- MgCdGe2P4 (No. 82): PET-OMAD-S (machine-learned potential) bulk elastic modulus 70 GPa